Simulation summary

When a single Ru adatom on Ir(111) under 1.5% of biaxial compression is calculated with RPBE (remark: not checked against measurements), the adatom migration barrier for hopping in the most favourable direction is 0.227 eV.

When the sodium interstitial (Na_i) in aluminum antimonide (AlSb) (#216) is calculated with DD-RSH-CAM (remark: a lower state may be missing; this method missed its lab check), the highest thermodynamically stable charge state is 1 e and the lowest value of q among the stable charge states is 0.00 e.

We ran r2SCAN+rVV10 on Sc-doped layered hexagonal AlN (8.33% of cation sites, layers held flat) (εxx = εyy = +3% referred to the wurtzite phase's (0001) plane, one SQS realization, Al44Sc4N48) (remark: not checked against measurements) and found that its ΔE vs. wurtzite film is 168.9 meV per formula unit.

When BaAg2Sn2 intermetallic (#139) (geometry optimized at the r²SCAN level) is calculated with r2SCAN + SOC + Boltzmann transport with a constant relaxation time (remark: the same calculation in r2SCAN missed its lab check on Hall coefficients for a constant mean free path), the 295 K ordinary Hall coeff. (low field, B along a, − for electrons, + for holes) is 2.20 ×10⁻¹⁰ m³/C, the 295 K low-field ordinary Hall coefficient (B along c, electrons negative, holes positive) is -0.278 ×10⁻¹⁰ m³/C and the ordinary ⟨RH⟩ (295 K, B → 0, orientation average) is 1.37 ×10⁻¹⁰ m³/C.

When Hf(NO3)4 adsorbed on (0001) surface of β-Si3N4 with 6.0 OH and 6.0 NH groups per square nanometre (1.50 nm² surface unit cell, gas-phase pressure of 10 Pa) is calculated with transition-state theory on optB88-vdW//r2SCAN+rVV10 (remark: not checked against measurements; includes a surface proton's move; the slab has a lower form), the log10(equilibrium coverage) of the molecularly adsorbed species at 250 °C, as a fraction of sites and with reactions neglected is 0.0.

When fluorite-type NiSi2 is calculated with r2SCAN + SOC (remark: not checked against measurements), the SF, summed over both spins is 22.1 Å⁻², the ⟨vF⟩ is 8.08 ×10⁵ m/s and the density of states at the Fermi level is 0.272 states/(eV atom).

When the elementary step MoO(NH3)Cl4* → MoO(NH3)Cl3* + Cl* on β-Mo2N(001) (Mo/N termination) is calculated with RPBE//rev-vdW-DF2, the activation energy from the adsorbed reactant is 1.13 eV.

When (Ba, Mo)-codoped t-HfO2 (P42/nmc) with dopants on 6.25% and 6.25% of cation sites, respectively (σ = 0, single SQS configuration, Hf28Ba2Mo2O64) is calculated with DFT-HSE06 (remark: the same calculation in r2SCAN+rVV10 missed its lab check; the tetragonal cell is distorted, and is tetragonal only on average), the direction-averaged clamped-strain static permittivity is 32.7, the smallest principal value of εr^S (static) is 22.9, the intermediate principal value of the clamped static dielectric tensor is 35.4 and the ε_max^S (static, largest principal value) is 39.7.

When an extra Ag atom in amorphous MoN (relaxed from the largest voids, mean over sites) is calculated with DFT-r2SCAN (remark: a learned potential made the glass), the q_Bader(Ag) at the lowest-barrier saddle point is 0.29 e, the V_Bader(Ag) at the lowest-barrier saddle point is 16.0 Å3, the magnetic moment of Ag at the easiest hop's saddle is 0.0 μ_B and the distance from Ag to its nearest atom at the easiest hop's saddle is 2.18 Å.

We ran rev-vdW-DF2 on cleavage of bromine from surface-bound AlBrCl2, with AlCl2 and Br both staying adsorbed, on Al3Ta(110) terminated by aluminum (remark: this method puts whole depositions too far uphill) and found that its reaction energy with each species adsorbed separately is 0.41 eV.

When the reaction [C4H10N]* + Hf(NMe2)4 → NMe2* + [C4H10N]Hf(NMe2)3 (Hf(NMe2)4 = tetrakis(dimethylamido)hafnium) at a full inhibitor layer of butylamine (bound by BuNH2 + OH* → C4H10N* + H2O; 4.2 per nm²), less one molecule per cell, on amorphous HfO2 with 6.7 OH per nm² (1.19 nm² cell) is calculated with HSE06-D3(BJ)//r2SCAN+rVV10 (remark: not checked against measurements; from a constrained structure, not a true saddle; one patch of a glass that a learned potential made; the constraint may raise the top; the products lie above the transition state), the TS energy relative to separated reactants is 0.07 eV.

When an isolated pair of neutral Y and Pd atoms (lowest electronic state found, spin-unrestricted) is calculated with scalar-relativistic CCSD(T) (remark: unlike r2SCAN's), the net number of unpaired spins at a separation of 0.45 Å is 1.

When the reaction O-H* + MoO2Cl2 → O-MoO2Cl* + HCl at a full inhibitor layer of bis(dimethylamino)dimethylsilane (bound by SiMe2(NMe2)2 + H* → SiC4H12N* + C2H7N; 2.0 per nm²) on amorphous TiO2 with 4.1 OH/nm² (1.46 nm² surface unit cell, gas-phase pressure of 10 Pa) is calculated with transition-state theory on rev-vdW-DF2//r2SCAN+rVV10 (remark: not checked against measurements; one patch of a glass that a learned potential made; with estimated vibrations), the Arrhenius activation energy of the reaction from the adsorbed state at 400 °C is 1.11 eV, the base-10 logarithm of the unimolecular rate constant from the adsorbed state in s⁻¹ at 400 °C is 4.9, the log10 of the backward rate constant (s⁻¹) at 400 °C is 10.2 and the log10 of the reactive sticking coefficient at 400 °C is -5.6.

We ran scalar-relativistic Hartree-Fock on an isolated pair of neutral Kr and Tl atoms (lowest electronic state found, relative to the separate atoms) (remark: not checked against measurements) and found that its potential energy of interaction with the atoms 0.8 Å apart is 672.9 eV, its potential energy of interaction with the atoms 0.9 Å apart is 417.9 eV and its potential energy of interaction with the atoms 1 Å apart is 264.8 eV.

We ran LAK + Landauer transport on S at the Σ5 (310)[001] symmetric tilt grain boundary in fcc Rh (interstitial solute, 1.09×10¹⁴ atoms/cm²) (remark: the same calculation in r2SCAN missed its lab check on pure metals' clean boundaries; may not be converged) and found that its solute-induced increase in specific grain boundary resistance is 0.001 fΩ m², its area-specific resistance is 0.504 fΩ m², its mean electron reflection probability is 54.5 % and its Landauer–Büttiker conductance per unit area is 1.083 ×10¹⁵ S/m².

When SiH3(NMe2) adsorbed on a free monolayer of WSe2 (coverage 0.66 × 10¹⁴ cm⁻², molecular state) is calculated with rev-vdW-DF2//r2SCAN+rVV10 (remark: not checked against measurements), the E_slab+ads − E_slab − E_ads,free is -0.42 eV.

We ran r2SCAN+rVV10 on S on Se's site in free-standing monolayer 1T-ZrSe2 (remark: not checked against measurements) and found that its formation energy when neutral (from α-S and solid Se) is -0.36 eV.

When K interstitial in a-TiSi2O6 (charge state q = +1, arithmetic mean over cells) is calculated with DFT-r2SCAN (remark: a learned potential made the glass), the Bader charge of K in the initial state of the migration is 0.92 e, the total spin magnetic moment at the initial NEB endpoint is 0 μ_B, the first-neighbor distance of K at the starting point of the migration path is 2.79 Å and the distortion energy of the amorphous matrix in the initial state of migration is 0.26 eV.

We ran TASK on r2SCAN geometries on InP:Si (F-43m, N_Si = 7.3×10²⁰ cm⁻³, 3.7% of P sites) (periodic dopant array, charge state q = 0, cell fixed to the undoped r2SCAN+rVV10 lattice, no SOC) (remark: the same calculation in HSE06 missed its lab check) and found that its theoretical Δ(EC − EV) of the pristine host with the same density p of jellium-compensated holes is 0.017 eV, its optical bandgap increase of the undoped host with as many holes in a homogeneous neutralizing background is 0.385 eV, its optical effective mass of the undoped host with the same number of holes in a jellium background is 0.503 mₑ and its unscreened plasma frequency ħω_p (undoped host, same hole density, compensating jellium) is 1.41 eV.

When an O atom (bonded to 2 In, 1 Ga and 1 Zn; 3.55 Å from the defect) at an O vacancy (charge +2; the missing O was bonded to 2 In, 1 Ga and 1 Zn; nearest metals Zn at 2.1 Å, In at 2.4 Å, Ga at 2.5 Å, In at 2.7 Å and Zn at 3.3 Å) in amorphous phase of In-Ga-Zn-O with 3:1:1 cation stoichiometry is calculated with LAK on r2SCAN geometries (remark: such values missed their lab check; a learned potential made the glass; includes a lasting rearrangement of the glass), the NQCC C_Q for ¹⁷O is -1.74 MHz.

When a C atom (bonded to 3 F and C; one of 2 alike) of intact adsorbed hexafluoroacetylacetone (enol) on bare m-ZrO2(-111) surface (adsorbate coverage of 0.75 per nm²) is calculated with HSE06 ΔSCF on r2SCAN+rVV10 geometries (remark: its lab check passed, but had no case like this; at best metastable, as a reacted form is lower), the binding energy Eb of the carbon 1s level with respect to the vacuum level of the surface without adsorbates (calibrated to one measured line) is 297.55 eV.

We ran rev-vdW-DF2//r2SCAN+rVV10 on the removal of one surface atom as GeF4(g) on Si0.5Ge0.5(100), with OH on each dimer's Si and H on its Ge, on alternate sides of the row, after replacing 3.3 OH per nm² by F (1.23 nm² supercell) (remark: not checked against measurements; an upper bound; one random arrangement of the alloy) and found that its E_removal (easiest site found, any ligands from the surface) is 8.74 eV.

We ran RPBE on rescaled r2SCAN geometries on an isolated [100] wire in vacuum, 1.29 nm in diameter, of NiAl intermetallic (#221) (32 atoms per unit cell, composition Al16Ni16, T = 300 K, transport along the wire axis) (remark: not checked against measurements) and found that its ballistic electrical conductance for a chemical potential shift of -0.2 eV is 16.8 G₀, its ballistic electrical conductance for a chemical potential shift of -0.1 eV is 16.6 G₀, its ballistic electrical conductance for a chemical potential shift of +0.1 eV is 13.7 G₀ and its ballistic electrical conductance for a chemical potential shift of +0.2 eV is 13.5 G₀.

We ran transition-state theory on RPBE//r2SCAN+rVV10 on the etch step PF3(g) → F (on 1 Si) + PF2 (on 1 Si) (PF3 breaking its P-F bond) on buckled-dimer p(2×2) phase of the pristine Si(100) surface (cell area 1.18 nm²) (remark: not checked against measurements; a higher saddle may lie on the way) and found that its log10 of the elementary-step rate per free surface site in s⁻¹ from the gas at p = 1 Torr and T = 250 °C is -2.3, its log10 of the elementary-step rate per free surface site in s⁻¹ from the gas at p = 1 Torr and T = 600 °C is -0.5, its log10 of the forward rate constant (s⁻¹) at 25 °C, starting from the adsorbed reactant is 3.5 and its log10 of the forward rate constant (s⁻¹) at 250 °C, starting from the adsorbed reactant is 7.6.